{"formula": "In3Os", "sg": "No. 136", "xc": "DFT-PBEsol", "lowest zone-center optical phonon frequency (negative if imaginary) [1/cm]": 48.58}